First-principles data

Q: What does r2SCAN on r2SCAN+rVV10 geometries give for a freestanding Hf0.5Zr0.5O2 membrane with (001) faces and 6 cation layers, derived from the monoclinic P21/c polymorph (Hf and Zr in alternate planes, 2×1 cell, bare, doped with 1 Ge for Hf per 53 Å² cell, dopants in the middle layers) (remark: not checked against measurements)?
A: The dopant solution energy (source: rutile GeO2, sink: monoclinic HfO2) is 0.599 eV per Ge.